First-principles data

Formula  Space group  System  Theory  Remark  Result
ordered In0.5Ga0.5O  R-3m  (11-20) face, 6.0 Å film  DFT (PBEsol)  -  surface energy 1.16 J/m2
Ge2Te3  R-3m  -  TM  -  density of states within about 0.2 eV of the Fermi level 0.574 states/eV per atom
ZrPd6Ga  P4/mmm  neutral antisite palladium on the gallium sublattice, 32-atom cell  DFT (PBEsol)  -  density of states within about 0.4 eV of the Fermi level 0.642 states/eV per atom
Y2RuCo  -  (110)-oriented film, about 7 Å thick, with Pt for the outermost Co  PBEsol+DMFT  -  calculated band gap 0.00 eV
Cu2ZnGeS2Se2  Pmn2_1  -  DFT (r2SCAN)  -  lattice constant a 7.676 Å; lattice constant b 6.644 Å; lattice constant c 6.306 Å; density 5.031 g/cm³; mean distance to the nearest neighbour 2.302 Å; shortest distance between two atoms 2.254 Å
V3Cu  Cmmm  -  DFT (PBEsol)  -  density of states within about 0.2 eV of the Fermi level 0.910 states/eV per atom; mean Fermi velocity 3.272 10⁵ m/s; shear modulus (Hill average) 58.14 GPa; Young's modulus (Hill average) 158.2 GPa; Poisson's ratio (Hill average) 0.360; longitudinal speed of sound in a polycrystal 6.090 km/s
Nb3WC4  R-3m  (11-20) face, 7.8 Å film  HSE12  -  work function 3.93 eV
ZrSeTe  -  neutral selenium vacancy in a sheet, 36-atom cell, from the pure elements  PET-OMAD-S (machine-learned potential)  -  formation energy 2.60 eV
RbNa2ReO4  I-4  -  DFT (PBEsol)  doubtful  lattice constant c 8.070 Å
silver antimony disulfide (AgSbS2)  P2/c  (001) face, 10.8 Å film  mTASK  -  ionization energy 5.33 eV
Ca3Ni4Cu4  I-42m  Ag substituting for Cu, 1 in 12  BLYP  doubtful: it includes the strain energy of another functional's geometry  substitution energy 0.11 eV
SrAgIn2Sn  I4mm  neutral antisite tin on the indium sublattice, 25-atom cell  DFT (r2SCAN)  -  mean outward shift of the defect site's first shell of neighbours 0.022 Å; largest shift of a host atom 0.044 Å